When BaMoN2 (No. 129) is calculated with HSE06, the volume is 16.4 Å^3/atom.